Calculated properties

the reaction Mo((CH3)3CN)2(N(CH3)2)N* → Mo((CH3)3CN)2(N(CH3)2)* + N* on Mo/N-terminated β-Mo2N(001)
functional: rev-vdW-DF2
stretched Mo-N bond length in the TS geometry (bond breaking): 3.30 Å
rigid-slab imaginary frequency at the first-order saddle point, given as a positive number: 156 cm⁻¹
q_Bader(ads) at the TS: -1.82 e
zero-point energy correction to the forward activation energy: 0.01 eV

reaction Mo(CH3C(CH2)(CH3)N)((CH3)3CN)(N(CH3)2)2* → Mo((CH3)3CN)(N(CH3)2)2* + CH3C(CH2)(CH3)N* on Mo(321)
functional: rev-vdW-DF2
stretched Mo-N bond length in the TS geometry (bond breaking): 2.88 Å
rigid-slab imaginary frequency at the first-order saddle point, given as a positive number: 63 cm⁻¹
q_Bader(ads) at the TS: -2.20 e
zero-point energy correction to the forward activation energy: -0.05 eV